| Crystal | Space group | Case | Functional | Result |
|---|---|---|---|---|
| Ag-Au-Cu compound AgAuCu4 | Amm2 | periodic 1/1 multilayer | PBEsol | volume 13 Å³ per atom |
| Cu-In-Sn compound Cu6InSn | P4/nmm | periodic 2/2 multilayer | r2SCAN+D3(BJ) | density of states within about 0.4 eV of the Fermi level 0.246 states/eV per atom |
| SnGeSi2C2 | I-4m2 | periodic 1/1 multilayer | HSE06 | density of states within about 0.4 eV of the Fermi level 0.193 states/eV per atom |
| MoWO6 (molybdenum tungsten oxide) | P3 | periodic 1/1 multilayer | HSE06 | theoretical band gap 3.6 eV |
| MoWAs2Br2 | P3m1 | - | PBEsol0 | theoretical band gap 1.8 eV |
| CoNiIr4Si4 (cobalt nickel iridium silicide) | P-3m1 | periodic 1/1 multilayer | OFR2 | density of states within about 0.4 eV of the Fermi level 0.362 states/eV per atom |
| ZrTaNbN (zirconium tantalum niobium nitride) | P4mm | periodic 1/1 multilayer | PET-OMat-S (machine-learned potential) | elastic Debye temperature 339.5 K |
| MoAl5 | P6322 | - | r2SCAN | energy of formation -0.3 eV per atom |